Computed values

K2HgCl4 (C2/m, no. 12), (010) surface, 4.2 Å thick | WC | electron affinity 3.43 eV
Ga2TeS4 (C2/m, no. 12) | LDA | formation energy -0.59 eV per atom
Mn2Fe3Al3 (Immm, no. 71), (010) surface, 7.9 Å thick | HSE06 | density of states within about 0.2 eV of the Fermi level 0.267 states/eV per atom | spin polarisation near the Fermi level -9.74 % | largest spin moment on one atom 3.475 μB
La5As4S (I4/mmm, no. 139), (110) surface, 6.1 Å thick | TM (remark: doubtful: it includes the strain energy of another functional's geometry) | surface energy 0.73 J/m²
Mn2PdPtTe8 (C2/m, no. 12) | r2SCAN | density of states within about 0.4 eV of the Fermi level 0.430 states/eV per atom | spin polarisation near the Fermi level 8.92 % | largest spin moment on one atom 3.363 μB
SnGeSe4 (P-42c, no. 112) | HSE06 | volume 29.9 Å³ per atom
SrMg3SnN4 (Cm, no. 8), (010) surface, 5.2 Å thick | PET-OMAD-S (machine-learned potential) | surface energy 1.57 J/m²
Ti2NbPd8 (C2/m, no. 12), (100) surface, 13.2 Å thick | WC | density of states within about 0.2 eV of the Fermi level 0.695 states/eV per atom
MgAl2Se2Te2 (C2, no. 5) | LDA (remark: doubtful) | hole mass (harmonic mean over directions) 0.356 m_e
Hf4SiN3 (P63/mmc), neutral Si interstitial, 48-atom cell | HSE06 | density of states within about 0.4 eV of the Fermi level 0.306 states/eV per atom
Al2S3 (R-3c, no. 167) | HSE06 | calculated band gap 3.39 eV; vs measured: Al2S3 (wurtzite): band gap 4.1 eV (298 K)
CoCuAl3 (R3m, no. 160), (11-20) surface, 5.5 Å thick | PBEsol | mean distance to the nearest neighbour 2.457 Å | distance between the film's outermost nuclei 4.391 Å | shortest distance between two atoms 2.296 Å
Ni2AuAgSn4 (C2/m, no. 12), (010) surface, 6.1 Å thick | r2SCAN | density of states within about 0.2 eV of the Fermi level 0.522 states/eV per atom
α-BiSeO3Cl, antimony substitutional on selenium (SbSe), 1/4 substitution | r2SCAN+D3(BJ) | net spin moment of the cell 1 μB | largest spin moment on one atom 0.164 μB
LuBiO4 (C2/c), (010) surface, 5.5 Å film | HSEsol+SOC | calculated band gap 2.75 eV
In2GaSe2S (P3m1, no. 156), bromine substitutional on selenium (BrSe) (site 2 of 4), 1/16 substitution | LDA (remark: doubtful: the moment doesn't fit the electron count, so bands are partly filled on this k-mesh) | net spin moment of the cell 0.664 μB | largest spin moment on one atom 0.105 μB